Computed values

Task: estimate the HSE06 ΔSCF on r2SCAN+rVV10 geometries result for a surface Ga atom (bonded to 3 N, and to O of the adsorbate; level with the adsorbate-free surface's top heavy atom) beside intact adsorbed O3 on clean GaN(10-10) slab (surface coverage 1.01 nm⁻²) (remark: its lab check passed, but had no case like this; its calibration, in a metal, may not carry over; at best metastable, as a reacted form is lower).
Answer: BE(Ga 2p3/2) relative to E_vac of the surface prior to adsorption (single-line experimental calibration) 1122.02 eV